Computed values

PBEsol run on bare In2O3(111) in the bixbyite structure, band of the Hf-Cl stretch of Cl bonded to Hf (mixed with the In-O stretch of O bonded to Hf and two In; the higher in wavenumber of 2 such; one mode per cell) at the reacting site after the step HfCl4 → HfCl3* + Cl*, slab model with a cell area of 1.8 nm² (remark: not checked against measurements; the product may have lower forms) finished: infrared intensity (per cell, field normal to the surface) = 0.1 km/mol
HSE06 run on monoclinic HfO2, substitutional Mg on the Hf site complexed with substitutional Ta on the Hf site, charge 0, spin 1/2, about C1 symmetry, nucleus: O with 1 Mg at 2.16 Å and 2 Hf at 2.17 to 2.23 Å, with the most spin (remark: this charge is never the stable one) finished: isotropic ¹⁷O hyperfine coupling a = -44.9 MHz, axial ¹⁷O hyperfine coupling b (A∥ = a + 2b) = -128 MHz, quadrupole coupling eQVzz/h of ¹⁷O = -15.2 MHz, field-gradient asymmetry η = 0.08, net spin on the atom (in its Voronoi cell) = 0.876 electrons, net s spin on the atom (in its PAW sphere) = 0.012 electrons
r2SCAN with HSE06 band edges run on Si2CN4 (Aea2), Ir on Si's site (remark: a charge may not be stable; the carriers may be the host's own) finished: highest stable charge = 2 e, lowest stable charge = -4 e
PBEsol run on α-Al2O3(1-102) (hydroxylated, terminal OH: 4.1 nm⁻², bridging OH: 4.1 nm⁻²), band of the bend of OH bonded to three Al (the 3rd highest in wavenumber of 4 such; one mode per cell) at the reacting site after the step O-H* + SiMe3(NMe2) → O-SiMe3* + HNMe2, slab model with a cell area of 1.2 nm² (remark: not checked against measurements; the product may have lower forms; rough, from few k-points) finished: infrared intensity (per cell, summed over both in-plane directions) = 74 km/mol
r2SCAN run on amorphous Ga-Zn-O with Ga:Zn = 1:5, O atom (bonded to 4 Zn; 3.71 Å from the defect) at interstitial H (charge +1; as a hydroxyl; nearest metals Zn at 2.5 Å, Zn at 2.6 Å, Zn at 2.6 Å, Zn at 2.7 Å and Zn at 2.7 Å) (remark: not checked against measurements; a learned potential made the glass; includes a lasting rearrangement of the glass; without the cell's charged background, about 0.2 eV higher per unit of positive charge; with the core hole its sign may differ) finished: initial-state O 1s binding-energy shift (relative to its element's mean in the defect-free film) = -0.06 eV, initial-state O 1s binding-energy shift (relative to the same atom without the defect) = 0.21 eV
rev-vdW-DF2 run on the reaction SiH3N(CH3)2* → SiH2N(CH3)2* + H* on Si-terminated MnP-type RhSi(011) (axes b < a < c) precovered with 3.8 PF3 per nm², 1.58 nm² cell (remark: the layer rearranges into a higher form than its reference, and a lower one may exist) finished: Si-H distance in the transition state (breaking bond) = 2.06 Å, magnitude of the transition state's imaginary frequency (rigid slab) = 301 cm-1, net Bader charge on the adsorbate in the transition state = 0.15 e, zero-point correction to the forward barrier = -0.05 eV
r2SCAN+rVV10 run on Ge(110) surface with each topmost Ge atom bonded to one H atom, etch step (*Ge)(*GeH)2GeH + N2O(g) → (*GeH)2GeH-O-*Ge + N2(g) (N2O inserting O into the Ge-Ge back bond), lateral cell size: 1.36 nm² (remark: not checked against measurements) finished: adsorption energy before reaction (negative if bound) = -0.14 eV, reaction energy (from the separated reactants to the separated products) = -2.39 eV, reaction energy (from the separated reactants to the adsorbed products, before desorption) = -2.47 eV, desorption energy of the gaseous product = 0.07 eV
G0W0@ωB97X-D3(BJ)//ωB97X-D3(BJ) run on gaseous SiH3(OAc), name: (acetato)silane (remark: not checked against measurements) finished: binding energy of occupied level 12 (counted from the highest, with levels of like energy grouped) = 20.5 eV, binding energy of occupied level 13 (counted from the highest, with levels of like energy grouped) = 24.7 eV, binding energy of occupied level 14 (counted from the highest, with levels of like energy grouped) = 31.3 eV, binding energy of occupied level 15 (counted from the highest, with levels of like energy grouped) = 33.8 eV
HSE06 ΔSCF run on SiO2/GaN structure with polar interfaces, Si atom (bonded to 3 O at 1.57 to 1.67 Å and 1 N at 1.80 Å; 2.1 Å from the defect's centre; 1.1 Å into the amorphous SiO2 from the interface at the N face (000-1) of GaN) at an O vacancy (charge +2; 1.3 Å into the amorphous SiO2 from the interface at the N face (000-1) of GaN) in a stack (remark: atoms' shifts narrowly missed their lab check; one small model of the interface; includes a wider rearrangement of the stack; the frozen core made Si's shifts 12% too large in test molecules) finished: core-level Si 2p binding-energy shift (relative to the same atom without the defect) = 1.37 eV
r2SCAN run on amorphous In-Zn-O with In:Zn = 1:5, Zn atom (bonded to 4 O; 2.39 Å from the defect) at interstitial H (charge +1; as a hydroxyl; nearest metals Zn at 2.4 Å, Zn at 2.5 Å, Zn at 2.5 Å, Zn at 2.6 Å and In at 2.7 Å) (remark: such values missed their lab check; a learned potential made the glass; the sign means little, as η is near 1) finished: quadrupole coupling C_Q of ⁶⁷Zn = 18.6 MHz, field-gradient asymmetry η = 0.96
HSE06 run on α-quartz SiO2 (P3221), C on O's site next to Ga on Si's site, in its lowest form at each charge (remark: the pair may not be bound; the supercell may bias an open shell's anisotropy; depends on the cell's size; not checked against measurements) finished: transition level above the valence band top at a hydrostatic volume change of -1.5% (-1/-2) = 5.978 eV, transition level above the valence band top at a hydrostatic volume change of +1.5% (-1/-2) = 6.124 eV, transition level above the valence band top at -2% biaxial strain in the (001) plane (-1/-2) = 5.954 eV, transition level above the valence band top at -1% strain under uniaxial stress along [100] in the most favourable orientation (-1/-2) = 5.999 eV, transition level above the valence band top at +1% strain under uniaxial stress along [100] in the most favourable orientation (-1/-2) = 6.025 eV
HSE06 run on 4H-SiC, substitutional Ti on the Si site complexed with the H interstitial, Si(k) site, total magnetization 0 μ_B (q = +1) and 1 μ_B (q = 0) (remark: one charge is never the lowest (negative U); from an extrapolated curve; such barriers missed their lab check, and real ones can be far lower) finished: classical capture barrier from the configuration-coordinate curves (electron capture at charge +1) = 0.16 eV
r2SCAN with semicore states run on amorphous In-Ga-O with In:Ga = 1:2, O atom (bonded to 2 Ga at 1.79 to 1.83 Å), pristine structure from quench run 6 (remark: such values missed their lab check; a learned potential made the glass) finished: quadrupole coupling C_Q of ¹⁷O = 5.56 MHz
r2SCAN-D4//ωB97X-D3(BJ) run on gas-phase H2 activation by MoI4 through oxidative addition to yield MoH2I4 (remark: the same calculation in ωB97M-V missed its lab check on activation energies; the saddle lies below the product) finished: activation enthalpy at 298 K (from separated reactants, singlet path) = 99.0 kJ/mol
PBEsol run on grain boundary diffusion of Cu along the Σ3(111)[1-10] symmetric tilt boundary of fcc Rh (remark: the same calculation in r2SCAN missed its lab check) finished: segregation energy from its most stable site in bulk Rh (negative if bound) = -0.11 eV
RPBE//r2SCAN+rVV10 run on H-terminated InP(001)-(2×2), reaction In(CH3)3(g) + H* → In(CH3)2* + CH4(g) (exchange with a surface group; the molecule's C atom bonds to the surface group's H atom, and the rest of the molecule stays on the surface) at a surface P atom, one H per dimer, 1.39 nm² cell (remark: not checked against measurements) finished: reaction energy (from the separated reactants to the separated products, at the best site found) = -1.08 eV, reaction energy (from the separated reactants to the adsorbed products, before desorption) = -1.00 eV, desorption energy of the gaseous product = -0.16 eV
HSE06 run on wurtzite GaN (P63mc), substitutional Fe on the Ga site complexed with the Be interstitial, charge +1, spin 2, about Cs symmetry, nucleus: Ga with 4 N at 1.92 to 1.96 Å, 2.98 Å from the atom with the most spin, mean of 2 alike (remark: the isotropic part lacks core polarization) finished: isotropic ⁶⁹Ga hyperfine coupling a = 9.14 MHz, axial ⁶⁹Ga hyperfine coupling b (A∥ = a + 2b) = 0.85 MHz
HSE06 run on zincblende ZnS (F-43m), substitutional Ti on the Zn site, total magnetic moment 1 μB for q = +1 and 2 μB for q = 0 (remark: such barriers missed their lab check, and real ones can be far lower) finished: classical capture barrier from the configuration-coordinate curves (electron capture at charge +1) = 0.92 eV, Marcus capture barrier (electron capture at charge +1) = 0.83 eV, classical capture barrier from the configuration-coordinate curves (hole capture at charge 0) = 1.57 eV, Marcus capture barrier (hole capture at charge 0) = 1.47 eV
HSE06 run on ZrO2 in the tetragonal P42/nmc structure with Sc replacing 6.25% of the cations and H replacing 3.12% of the anions, relaxed lattice parameters and positions (zero stress), one Zr30Sc2O62H2 SQS, no configurational averaging (remark: not checked against measurements) finished: shortest edge of the pseudocubic cell = 5.070 Å, middle edge of the pseudocubic cell = 5.070 Å, longest edge of the pseudocubic cell = 5.188 Å
rev-vdW-DF2 run on otherwise H-covered Si(111), band of the symmetric Si-Cl stretch of Cl bonded to Si (mixed with the Si-Si stretch of SiH bonded to two Cl and Si; one mode per cell) at the reacting site after the step SiHCl3(g) → SiHCl2* + Cl* (at two neighbouring top atoms (bare Si and bare Si)), 1.2 nm² cell (remark: the product may have lower forms) finished: harmonic wavenumber = 520 cm-1
HSE06 run on cubic GaSb, substitutional vanadium on the Ga site (remark: an unsure finite-size correction; spin-orbit coupling matters here, and is left out; less sure for a partly filled d or f shell; this method missed its lab check) finished: transition level above valence band (0/-1) = 0.61 eV, transition level below conduction band (0/-1) = 0.27 eV
r2SCAN run on Al3Zr (I4/mmm), freestanding (001) thin film (t = 2.8 nm), D0_23, 19 layers, both faces aluminum-terminated, cutting plane 2.14 Å above the next aluminum/zirconium layer (remark: this method missed its lab check on elements' work functions) finished: work function = 4.18 eV
LAK on r2SCAN geometries run on GaAlAs2:Cd (P-4m2, [Cd] = 6.8×10²⁰ cm⁻³, 6.25% of Ga sites), non-SOC calculation, ordered alloy host at its undoped r2SCAN lattice constants, periodic neutral impurity array (remark: the same calculation in HSE06 missed its lab check) finished: rise of the absorption edge (undoped host with as many holes in rigid bands) = 0.220 eV, optical effective mass (undoped host with as many holes in rigid bands) = 0.498 m_e, unscreened plasma energy (undoped host with as many holes in rigid bands) = 1.38 eV
transition-state theory on r2SCAN+rVV10 run on β-Si3N4(0001) with surface densities of 6.0 NH2/nm² and 6.0 NH/nm², etch step (*N)2Si(OH)2 + H3PO4(g) → (*N)Si(OH)2(OPO(OH)2)···*NH (H3PO4 adding across the Si-N back bond; once the site has reacted with 1 H2O; the site also has a dative bond to *NH2), in-plane supercell area: 1.50 nm2 (remark: this method missed its lab check on barriers; a higher saddle may lie on the way) finished: log10 of the rate constant of crossing the barrier in s⁻¹ (from the adsorbed state, 25 °C) = 0.2, log10 of the rate constant of crossing the barrier in s⁻¹ (from the adsorbed state, 250 °C) = 6.0, log10 of the rate constant of crossing the barrier in s⁻¹ (from the adsorbed state, 600 °C) = 9.2